First-principles data

LiAl3 (space group P63/mmc, hexagonal); DFT-r2SCAN; mean atomic volume: 16.0 Å³/atom
La2Be2O5 (space group C2/c, monoclinic); DFT-r2SCAN; electronic part of the relative permittivity (εel): 4.23; min. optical phonon freq. (Γ point): 56 cm^-1; highest zone-centre vibrational frequency including the LO shift: 909 cm^-1; wavenumber of the lowest infrared-active vibration: 56 cm^-1; static birefringence: 2.69
HgAlS2 (space group P21/c, monoclinic); r2SCAN+rVV10; ΔEf: -0.84 eV atom⁻¹
Lu2ZrF10 (space group Pmma, orthorhombic); DFT-r2SCAN; ΔEf: -4.20 eV atom⁻¹
ZnHfSe3 (space group Cmc21, orthorhombic); a calculation of effective masses (r2SCAN on HSE06+D3's structure, without spin-orbit coupling); mh* along the lightest direction: 0.60 m_0; maximum eigenvalue of the hole effective-mass tensor: 1.38 m_0; vertical energy spacing from the valence band edge to the next band below: 0.01 eV; minimum energy separation to the next conduction band for states near the CBM: 0.19 eV; smallest separation ΔE_min to the next band for near-edge hole states: 0.00 eV; absolute CBM offset between spin channels: 0.00 eV
Bi2ScAlO6 (space group R3); DFT-r2SCAN; theoretical density: 7.83 g/cm3; E_hull (compound itself excluded from the hull): 48 meV/atom; atomisation energy per atom: 5.32 eV atom⁻¹
SrMg2N2 (space group P63/mmc, hexagonal); r2SCAN+rVV10; m*_DOS,e: 0.23 m_0; lightest principal electron mass: 0.20 m_0; largest principal value of the conduction-band effective mass tensor: 0.27 m_0; interband spacing to the next-higher band at the electron band edge: 1.73 eV; hole density-of-states effective mass: 1.54 m_0; mh* along the lightest direction: 0.31 m_0
Ca3Ga2Ge (space group Cmcm, orthorhombic); r2SCAN+rVV10, for the best-conducting or the mean polarisation; lowest plasmon energy for the most conductive or the average polarisation: 12.46 eV
scheelite SrWO4; DFT-r2SCAN; optical dielectric constant calculated with r2SCAN: 3.34
MoGaB (space group Cmcm, orthorhombic); anisotropic Eliashberg theory in PBEsol; Tc (aniso. Eliashberg): 0.0 K
HfMoSi (space group P-62m, hexagonal); r2SCAN, for the best-conducting or the mean polarisation; lowest plasmon energy for the most conductive or the average polarisation: 20.74 eV
MgZnGeSe4 (space group I-4, tetragonal), temperature: 300, carriers: holes, doping: 19; derived from HSE06 and from r2SCAN's bands with HSE06's correction to the gap (with spin-orbit coupling); bandgap calculated with spin–orbit coupling (SOC): 2.78 eV
K2ZnSb4 (space group I-42d, tetragonal); r2SCAN+rVV10; mean atomic volume: 33.2 Å³/atom
Ba3CdNb2O9 (space group P-3m1, trigonal); DFT-r2SCAN; mean atomic volume: 14.6 Å³/atom
PtSiS (space group Pbca, orthorhombic); DFT-r2SCAN; theoretical band gap Eg: 1.39 eV
SrFeAsH (space group P4/nmm); DFT-r2SCAN; maximum atomic magnetic moment μ_max: 2.92 μB; saturation magnetisation μ_0M_s: 0.00 T; energy advantage of parallel spin alignment over the best alternative arrangement: -322 meV per magnetic atom